compound	symmetry	theory	result
Ca3Si9B36C	R3m	r²SCAN	upper limit of the phonon spectrum 1060 1/cm; first moment of the normalized phonon density of states 611 1/cm; Debye temp. (from avg. phonon frequency) 1173 K; largest frequency gap in the phonon band structure 29 1/cm; ZPE 113.7 meV/atom; isochoric specific heat capacity (298 K) 0.826 kJ/(kg K)
Sr3SmRhO6	R-3c	r²SCAN	upper limit of the phonon spectrum 585 1/cm; highest zone-center longitudinal optical phonon frequency 585 1/cm; first moment of the normalized phonon density of states 283 1/cm; Debye temp. (from avg. phonon frequency) 543 K; largest frequency gap in the phonon band structure 19 1/cm; ZPE 52.6 meV/atom